ordered ZnGe0.5Si0.5P2 (No. 82) by DFT (r2SCAN) -> lattice parameter a 5.409 Å, lattice constant c 10.59 Å, density 3.809 g/cm³, average nearest-neighbour interatomic distance 2.291 Å
BiAs7O12 (No. 1) by HSE06+D3(BJ) -> calculated smallest direct gap 3.646 eV
Sr2Cu2O5 (No. 55) by HSEsol (remark: doubtful) -> calculated band gap 0.46 eV
PdPb4 (No. 68) by DFT (PBEsol) -> density 11.59 g/cm³, average nearest-neighbour interatomic distance 2.856 Å, lattice parameter a 6.706 Å, lattice constant b 12.10 Å, lattice constant c 6.608 Å, Pb-site bond length averaged over the 2 nearest neighbours 2.882 Å
Cd2PbSiAs4 (No. 121) by PET-MAD-S 1.6 (machine-learned potential) -> K0 56 GPa
BaAl2Sn2O8 (No. 147) by HSEsol -> calculated band gap 4.40 eV
Ta5Nb (No. 164) by MACE-MPA-0 (machine-learned potential) -> Hill-averaged shear modulus GH 31.72 GPa, Young's modulus (Voigt–Reuss–Hill average) 90.23 GPa, C11 232.5 GPa, C12 170.7 GPa, C13 174.3 GPa, C33 237.5 GPa
MgAlAsSe (No. 160) by HISS -> calculated smallest direct gap 3.140 eV
K3AuS2 (No. 155) by DFT (r2SCAN) -> heat of formation -0.92 eV atom⁻¹
Hf2Pd3Au4 (No. 12) by HISS+SOC -> electronic density of states near the Fermi level (within about 0.2 eV) 0.229 states/eV per atom
Ga3Al5N7Sb (No. 156) by DFT (r2SCAN) -> volume 12.8 A^3/atom
ZrSn3SSe7 (No. 156) by r²SCAN+D3(BJ)-ATM+SOC -> volume 25.9 A^3/atom
WZrS2Se2 (P3m1) by rev-vdW-DF2 -> volume 21.4 A^3/atom
NbPd (No. 129) by rev-vdW-DF2 -> electronic density of states near the Fermi level (within about 0.2 eV) 0.837 states/eV per atom, Fermi velocity averaged over the Fermi surface 3.481 10⁵ m/s
Mn2PtAl3 (No. 47), spins parallel by hybrid DFT (HSE06) -> electronic density of states near the Fermi level (within about 0.4 eV) 0.283 states/eV per atom, spin polarisation in the vicinity of the Fermi level -23.90 %, highest spin magnetic moment among all atomic sites 3.325 Bohr magnetons
NbMoW4CN5 (No. 6) by r²SCAN-L (remark: doubtful: it includes the strain energy of another functional's geometry) -> heat of formation -0.43 eV atom⁻¹